Simulation summary

Within r²SCAN, an O atom (neighbours In at 2.10 Å (which has 5 O), In at 2.17 Å (5 O), In at 2.27 Å (5 O), In at 2.39 Å (6 O); 2.72 Å from the defect) at an O vacancy (charge 0; the missing O was bonded to 4 In; nearest metals In at 2.0 Å, In at 2.0 Å, In at 2.4 Å, In at 2.7 Å and In at 4.0 Å) in In2O3 in the amorphous state (remark: such values missed their lab check; a learned potential made the glass; it may ionize in a larger cell) is found to have a ¹⁷O QCC (C_Q) of 3.16 MHz and an EFG asymmetry parameter η of 0.40.
Within r²SCAN, an O atom (bonded to 4 In at 2.12 to 2.30 Å) in amorphous In-Ga mixed oxide with a molar In-to-Ga ratio of 1:1 (quenched sample no. 3, free of defects) (remark: such values missed their lab check; a learned potential made the glass) is found to have a ¹⁷O QCC (C_Q) of 1.55 MHz and an EFG asymmetry parameter η of 0.58.
Within r²SCAN, an O atom (bonded to 3 In and 1 Zn; 3.83 Å from the defect) at interstitial H (charge +1; as a hydroxyl; nearest metals In at 2.5 Å, In at 2.6 Å, In at 2.7 Å, In at 2.7 Å and In at 3.0 Å) in amorphous In-Ga-Zn oxide (In:Ga:Zn = 5:1:3) (remark: such values missed their lab check; a learned potential made the glass) is found to have a ¹⁷O QCC (C_Q) of 3.59 MHz and an EFG asymmetry parameter η of 0.31.
Within r²SCAN, an O atom (bonded to 2 Ga and 1 Zn; 3.04 Å from the defect) at an O vacancy holding one H (charge -1; as H on metal; the missing O was bonded to 3 Ga; nearest metals Ga at 1.8 Å, Ga at 2.4 Å, Ga at 2.5 Å, Ga at 2.6 Å and Zn at 3.0 Å) in amorphous Ga-Zn mixed oxide with a molar Ga-to-Zn ratio of 2:1 (remark: such values missed their lab check; a learned potential made the glass; metals trap two of the electrons, and in HSE06 such forms are almost never as stable as charge +1) is found to have a ¹⁷O QCC (C_Q) of 6.11 MHz and an EFG asymmetry parameter η of 0.01.
An O atom (bonded to 1 In, 1 Ga and 1 Zn; 2.74 Å from the defect) at an O vacancy holding one H (charge +1; as H on metal; the missing O was bonded to 2 In, 1 Ga and 1 Zn; nearest metals Ga at 1.8 Å, In at 2.2 Å, In at 2.3 Å, Zn at 2.4 Å and In at 3.6 Å) in InGaZnO4 (amorphous, quench rate = 270 K/ps) was studied in LAK on r2SCAN geometries (remark: such values missed their lab check; a learned potential made the glass; the sign means little, as η is near 1), where its ¹⁷O QCC (C_Q) equals -2.36 MHz.
An O atom (bonded to 3 Ga; 3.14 Å from the defect) at an O vacancy (charge +2; the missing O was bonded to 3 Ga; nearest metals Ga at 1.9 Å, Ga at 2.1 Å, Ga at 2.3 Å, Ga at 3.0 Å and Ga at 3.1 Å) in Ga2O3 in the amorphous state was studied in HSE06 on r2SCAN geometries (remark: such values missed their lab check; a learned potential made the glass; includes a lasting rearrangement of the glass), where its ¹⁷O QCC (C_Q) equals 6.63 MHz.
An O atom (bonded to 3 In and 1 Zn; 3.97 Å from the defect) at interstitial H (charge -1; as H on metal; nearest metals Zn at 1.6 Å, In at 2.3 Å, In at 2.5 Å, Zn at 2.8 Å and In at 3.1 Å) in amorphous In-Zn oxide (In:Zn = 1:2) was studied in r²SCAN (remark: such values missed their lab check; a learned potential made the glass; the structure isn't a minimum in HSE06; usually not the lowest form at this charge; includes a lasting rearrangement of the glass; the sign means little, as η is near 1), where its ¹⁷O QCC (C_Q) equals 1.76 MHz and its EFG asymmetry parameter η equals 0.95.
An O atom (of a hydroxyl; neighbours In at 2.24 Å (which has 5 O), In at 2.25 Å (6 O), In at 2.37 Å (6 O); H at 0.993 Å; 0.99 Å from the defect) at interstitial H (charge -1; as a hydroxyl; nearest metals In at 2.6 Å, In at 2.8 Å, In at 2.9 Å, Ga at 3.0 Å and In at 3.1 Å) in amorphous mixed oxide of indium, gallium and zinc in the atomic proportions 2:2:1 was studied in LAK on r2SCAN geometries (remark: such values missed their lab check; a learned potential made the glass; the structure isn't a minimum in HSE06; metals trap two of the electrons, and in HSE06 such forms are almost never as stable as charge +1; includes a lasting rearrangement of the glass; the sign means little, as η is near 1), where its ¹⁷O QCC (C_Q) equals 5.26 MHz and its EFG asymmetry parameter η equals 0.98.
An O atom (bonded to 2 In and 1 Ga; to 2 In and 2 Ga without the defect; 2.41 Å from the defect) at an O vacancy holding one H (charge +1; as H on metal; the missing O was bonded to 1 In and 2 Ga; nearest metals Ga at 1.7 Å, Ga at 1.9 Å, In at 2.2 Å, Ga at 3.4 Å and In at 3.4 Å) in amorphous mixed oxide of indium, gallium and zinc in the atomic proportions 1:4:1 was studied in r²SCAN (remark: such values missed their lab check; a learned potential made the glass), where its ¹⁷O QCC (C_Q) equals 4.56 MHz and its EFG asymmetry parameter η equals 0.35.
An O atom (bonded to 2 In and 1 Ga; 2.85 Å from the defect) at an O vacancy holding one H (charge +1; as H on metal; the missing O was bonded to 3 In and 1 Zn; nearest metals In at 2.1 Å, In at 2.3 Å, Zn at 2.4 Å, In at 2.7 Å and Zn at 3.1 Å) in amorphous mixed oxide of indium, gallium and zinc in the atomic proportions 4:2:3 was studied in HSE06 on r2SCAN geometries (remark: such values missed their lab check; a learned potential made the glass), where its ¹⁷O QCC (C_Q) equals 4.49 MHz.
Within r2SCAN with semicore states, an O atom (bonded to 2 In, 1 Ga and 1 Zn at 1.89 to 2.36 Å) in amorphous mixed oxide of indium, gallium and zinc in the atomic proportions 1:1:2 (quenched sample no. 1, free of defects) (remark: such values missed their lab check; a learned potential made the glass) is found to have a ¹⁷O QCC (C_Q) of 3.90 MHz.
Within HSE06 on r2SCAN geometries, an O atom (bonded to 3 In and 1 Zn; 3.41 Å from the defect) at an O vacancy (charge +2; the missing O was bonded to 4 In; nearest metals In at 1.8 Å, In at 2.3 Å, In at 2.7 Å, In at 2.7 Å and In at 3.4 Å) in amorphous In-Zn oxide (In:Zn = 1:1) (remark: such values missed their lab check; a learned potential made the glass; the structure isn't a minimum in HSE06; includes a lasting rearrangement of the glass) is found to have a ¹⁷O QCC (C_Q) of -4.43 MHz.
An O atom (bonded to 1 In, 2 Ga and 1 Zn; 2.53 Å from the defect) at interstitial H (charge -1; as a hydroxyl; nearest metals Zn at 2.5 Å, Zn at 2.6 Å, In at 2.6 Å, In at 2.8 Å and Ga at 2.8 Å) in amorphous mixed oxide of indium, gallium and zinc in the atomic proportions 2:1:1 was studied in HSE06 on r2SCAN geometries (remark: such values missed their lab check; a learned potential made the glass; metals trap two of the electrons, and in HSE06 such forms are almost never as stable as charge +1; includes a lasting rearrangement of the glass; the sign means little, as η is near 1), where its ¹⁷O QCC (C_Q) equals 3.80 MHz.
Within HSE06 on r2SCAN geometries, an O atom (bonded to 1 In, 1 Ga and 1 Zn; 2.55 Å from the defect) at an O vacancy (charge +2; the missing O was bonded to 3 In and 1 Zn; nearest metals In at 2.4 Å, In at 2.4 Å, In at 2.4 Å, Zn at 2.9 Å and In at 3.2 Å) in amorphous mixed oxide of indium, gallium and zinc in the atomic proportions 3:1:2 (remark: such values missed their lab check; a learned potential made the glass) is found to have a ¹⁷O QCC (C_Q) of 5.49 MHz.
Within LAK on r2SCAN geometries, an O atom (bonded to 3 In and 1 Zn at 2.15 to 2.34 Å) in amorphous mixed oxide of indium, gallium and zinc in the atomic proportions 5:1:6 (quenched sample no. 1, free of defects) (remark: such values missed their lab check; a learned potential made the glass) is found to have a ¹⁷O QCC (C_Q) of -2.04 MHz.
An O atom (bonded to 1 In, 1 Ga and 2 Zn; 3.74 Å from the defect) at interstitial H (charge -1; as a hydroxyl; nearest metals Zn at 2.4 Å, Zn at 2.5 Å, Ga at 2.5 Å, Ga at 2.8 Å and In at 3.2 Å) in amorphous In-Ga-Zn oxide (In:Ga:Zn = 1:1:4) was studied in HSE06 on r2SCAN geometries (remark: such values missed their lab check; a learned potential made the glass; it may ionize in a larger cell; metals trap two of the electrons, and in HSE06 such forms are almost never as stable as charge +1; includes a lasting rearrangement of the glass), where its ¹⁷O QCC (C_Q) equals 2.08 MHz.
An O atom (bonded to 3 Ga at 1.85 to 1.96 Å) in amorphous In-Ga mixed oxide with a molar In-to-Ga ratio of 1:2 (quenched sample no. 2, free of defects) was studied in r²SCAN (remark: such values missed their lab check; a learned potential made the glass), where its ¹⁷O QCC (C_Q) equals 4.90 MHz and its EFG asymmetry parameter η equals 0.60.
Within LAK on r2SCAN geometries, an O atom (bonded to 1 Ga and 2 Zn at 1.86 to 1.99 Å) in amorphous In-Ga-Zn oxide (In:Ga:Zn = 1:3:6) (defect-free, quenched sample 2) (remark: such values missed their lab check; a learned potential made the glass) is found to have a ¹⁷O QCC (C_Q) of 4.06 MHz.
Within r²SCAN, an O atom (bonded to 1 In and 3 Zn; to 2 In and 2 Zn without the defect; 2.40 Å from the defect) at an O vacancy holding one H (charge +1; as H on metal; the missing O was bonded to 1 In and 3 Zn; nearest metals In at 1.9 Å, Zn at 2.0 Å, Zn at 2.0 Å, Zn at 2.3 Å and Zn at 3.4 Å) in amorphous In-Zn oxide (In:Zn = 1:3) (remark: such values missed their lab check; a learned potential made the glass; includes a lasting rearrangement of the glass) is found to have a ¹⁷O QCC (C_Q) of -1.29 MHz and an EFG asymmetry parameter η of 0.27.
Within r²SCAN, an O atom (bonded to 1 In and 2 Ga; 3.08 Å from the defect) at interstitial H (charge -1; as H on metal; nearest metals Zn at 1.7 Å, Ga at 1.9 Å, Ga at 2.5 Å, Ga at 2.8 Å and Zn at 3.1 Å) in amorphous mixed oxide of indium, gallium and zinc in the atomic proportions 1:2:1 (remark: such values missed their lab check; a learned potential made the glass; usually not the lowest form at this charge; includes a lasting rearrangement of the glass) is found to have a ¹⁷O QCC (C_Q) of 5.61 MHz and an EFG asymmetry parameter η of 0.29.